Computed values

r2SCAN + T-matrix and Boltzmann transport predicts that a P-on-O substitution in alpha-Ga₂O₃ in #167 (1×10²⁰ cm⁻³ defects in the +5 charge state, P displaced on relaxation into an interstitial–vacancy-like pair, without phonon–carrier scattering) (remark: this method missed its lab check on dopants that give free carriers; the defect's scattering is probably a little low) has an in-plane (⊥ c) lattice thermal conductivity at 300 K of 9.77 W m⁻¹ K⁻¹ and a lattice thermal conductivity along the c axis at 300 K of 10.9 W m⁻¹ K⁻¹.

r2SCAN predicts that TiO₂ in #141 (anatase-type lattice, tensile strain along [100] under uniaxial stress, other stresses relaxed) (remark: past the first instability in r2SCAN) has a true stress at 20% elongation of 25.3 GPa, a true stress at 22.5% elongation of 25.4 GPa, a true stress at 25% elongation of 25.2 GPa and a true stress at 27.5% elongation of 24.7 GPa.

HSE06 gives In on Si's site near the interface of SiO2 on Si(001) (model 3) (3.4 Å into the Si from interface 1) (remark: one site in one model; shallow levels aren't counted) a charge state of lowest formation energy with E_F at the silicon valence band edge of 0.00 e and a thermodynamically stable charge state for E_F at the Si CBM of -1 e.

RPBE//rev-vdW-DF2 gives adsorbed SiI₃N(CH₃)₂ on the silicon-terminated (210) surface of HfSi (indexed with b < c < a) (remark: the same calculation in rev-vdW-DF2 missed its lab check on binding energies; an adsorbate has partly split; some starts fell apart, so it may be short-lived) a ΔG_ads (harmonic approximation, 200 °C, 10 Pa) of 0.60 eV, a ΔG_ads (harmonic approximation, 300 °C, 10 Pa) of 0.87 eV and a ΔG_ads (harmonic approximation, 400 °C, 10 Pa) of 1.15 eV.

r2SCAN on HSE06 geometries predicts that a vacancy–Sc defect pair (V_{O}–Sc_{Hf}) in HfO₂ in #29 (charge +2, spin 1/2, on the O site with 3 Hf at a mean 2.10 Å, about C1 symmetry, nucleus: Sc with 6 O at 2.05 to 2.26 Å, part of the defect, 2.26 Å from the atom with the most spin) (remark: transition-metal guests' couplings missed their lab check; the electron may be partly the host's own) has an a_iso(⁴⁵Sc) of -9.94 MHz and an anisotropic hyperfine constant b of ⁴⁵Sc (A∥ = a + 2b) of 0.91 MHz.

PBEsol gives randomly placed Zr atoms on Mo sites in Mo in #229 (concentration of 3.0 per 100 host sites) a N(E_F) of 0.53 states/(eV atom).

RPBE on r2SCAN geometries gives dissolved Nb in TaC in #225 (Δμ_i ≤ 0 and vacancy E_f ≥ 0 as the only bounds on the rich limits, no limits from other compounds) (remark: not checked against measurements) an activation energy for interstitial diffusion at equilibrium under Ta-rich conditions, referenced to the most stable site of 12.65 eV and an activation energy for interstitial diffusion at equilibrium under C-rich conditions, referenced to the most stable site of 13.07 eV.

HSE06 predicts that a vacancy–Zn defect pair (V_{As}–Zn_{Ga}) in zinc-blende GaAs (charge -1, spin 1/2, about Cs symmetry, nucleus: As with 4 Ga at 2.45 to 2.49 Å, 2.49 Å from the atom with the most spin) (remark: this charge is never the stable one) has a ⁷⁵As NQCC of 22.7 MHz, an EFG asymmetry parameter η of 0.52, a Voronoi spin population of the atom of 0.055 electrons, a s contribution to the site's PAW-sphere spin magnetisation of 0.006 electrons, a l = 1 component of the spin population in the atom's PAW sphere of 0.021 electrons and an integrated d spin density inside the atomic PAW sphere of 0.002 electrons.